Computed values

Crystal  Space group  Case  Functional  Remark  Result
trigonal ordered CdSe$_{0.5}$Te$_{0.5}$  P3m1, No. 156  +3% equibiaxial strain in (0001), other strain components zero  DFT-PBE  doubtful  strain energy per atom 14.20 meV per atom
Cs2TeI6  Fm-3m  +2% uniaxial strain along [111], other dimensions held  DFT-PBEsol  -  strain energy per atom 1.044 meV per atom; σ (uniaxial, tension positive) 0.383 GPa
WC-type NbN  -  +1.5% equibiaxial strain in (11-20), other strain components zero  SevenNet-l3i5 (machine-learned potential)  -  strain energy per atom 12.95 meV per atom; mean in-plane stress σ$_∥$ (positive = tensile) 12.06 GPa
trigonal Mg$_2$ZnO$_3$  P-3m1, No. 164  +2% (0001) biaxial strain  revPBE+U+D4  -  strain energy per atom 6.459 meV per atom; mean in-plane stress σ$_∥$ (positive = tensile) 4.330 GPa